| Compound | Symmetry | Case | Functional | Remark | Formation energy E_f [eV] |
|---|---|---|---|---|---|
| InGaN2 | #160 | neutral vacancy on the N sublattice (V_N) (next to 3 Ga and 1 In), 28-atom cell, from the pure elements | SevenNet-l3i5 (machine-learned potential) | - | 2.77 |
| Ni3Cu3Al2 | #115 | neutral vacancy on the Al sublattice (V_Al), 32-atom cell, from the pure elements | r2SCAN meta-GGA | doubtful: it includes the strain energy of another functional's geometry | 2.95 |
| WMoN2 | #194 | neutral H interstitial (H_i), 32-atom cell, from the pure elements | DFT (PBE) | - | 1.80 |
| SrAlSi | #187 | neutral vacancy on the Sr sublattice (V_Sr), 24-atom cell, from the pure elements | RPBE | doubtful: it includes the strain energy of another functional's geometry | 2.33 |
| In3GaSe4 | #156 | neutral vacancy on the Se sublattice (V_Se) (site 3 of 4), 32-atom cell, from the pure elements | DFT-LDA | doubtful: it includes the strain energy of another functional's geometry | 2.33 |
| LiSb | #123 | neutral Sb antisite on the Li site (Sb_Li), 32-atom cell, Li-rich | DFT (PBEsol) | doubtful | 2.65 |
| cesium tin(IV) iodide | #225 | neutral Sn self-interstitial (Sn_i), 36-atom cell, from the pure elements | SevenNet-0 (machine-learned potential) | - | -1.07 |
| D022 VNi3 | - | neutral Ni antisite on the vanadium site (Ni_V), 36-atom cell, Ni-rich | PET-OMat-S (machine-learned potential) | - | 0.02 |
| copper diselenide | #58 | neutral Cu antisite on the Se site (Cu_Se), 24-atom cell, Se-rich | DFT (PBEsol) | - | 1.47 |
| Ge2STe | Cm | neutral Ge vacancy (site 1 of 2), 36-atom cell, from the pure elements | vdW-DF-cx | doubtful: it includes the strain energy of another functional's geometry | 0.79 |
| Ga5AlAs6 | #146 | neutral As antisite on the Ga site (As_Ga) (site 1 of 3), 24-atom cell, from the pure elements | DFT (PBEsol) | - | 1.93 |
| SrPbTi2O6 | #25 | neutral vacancy on the Ti sublattice (V_Ti), 30-atom cell, from the pure elements | DFT (PBEsol) | doubtful: it includes the strain energy of another functional's geometry | 13.99 |
| InGaAl4N6 | #156 | neutral vacancy on the N sublattice (V_N) (site 2 of 6), 36-atom cell, from the pure elements | DFT (PBEsol) | - | 5.72 |
| YCoGa5 | P4/mmm | neutral Co-on-Ga antisite (12-fold site), 28-atom cell, from the pure elements | PET-OMat-S (machine-learned potential) | - | 0.50 |
| Cs4WSeO6 | #143 | neutral vacancy on the Cs sublattice (V_Cs) (site 1 of 4), 36-atom cell, from the pure elements | DFT-LDA | - | 3.56 |
| Ti4CrFe2Ni | #160 | neutral Cr antisite on the Ni site (Cr_Ni), 32-atom cell, from the pure elements | r2SCAN meta-GGA | doubtful: it includes the strain energy of another functional's geometry | 0.65 |
| Ba2AlSb | Amm2 | neutral Ba vacancy (next to 4 Al, 8 Ba and 3 Sb), 32-atom cell, from the pure elements | DFT (PBEsol) | doubtful: it includes the strain energy of another functional's geometry | 2.43 |
| HfTi3C2N2 | #25 | neutral vacancy on the N sublattice (V_N) (site 1 of 2), 32-atom cell, from the pure elements | DFT (PBEsol) | - | 3.28 |
| CuPt-ordered InGaAs2 | #160 | neutral As antisite on the Ga site (As_Ga), 28-atom cell, from the pure elements | PBE+D3 | doubtful: it includes the strain energy of another functional's geometry | 1.52 |
| InGaS3 | #155 | neutral Li interstitial (Li_i), 30-atom cell, from the pure elements | optB88-vdW | doubtful: it includes the strain energy of another functional's geometry | -1.28 |
| La2NCl3 | #72 | neutral Cl antisite on the N site (Cl_N), 24-atom cell, from the pure elements | PBEsol+D3 | doubtful: it includes the strain energy of another functional's geometry | 2.33 |
| Mg2SSe | #8 | neutral vacancy on the Mg sublattice (V_Mg) (site 6 of 6), 36-atom cell, from the pure elements | revPBE+D3(BJ) | doubtful: it includes the strain energy of another functional's geometry | 5.46 |
| GaS | - | neutral S-on-Ga antisite in a sheet, 36-atom cell, Ga-rich | vdW-DF2 | doubtful: it includes the strain energy of another functional's geometry | 4.11 |
| CdZnSeTe | #156 | neutral vacancy on the Te sublattice (V_Te), 36-atom cell, from the pure elements | PET-MAD-S 1.6 (machine-learned potential) | - | 3.34 |